First-principles data

| formula | space group | system | method | density of states within about 0.4 eV of the Fermi level [states/eV per atom] |
|---|---|---|---|---|
| BaSr2Ge3O9 | P4/mmm | on the lattice of BaSr2Sn3O9 | DFT-PBEsol | 0.319 |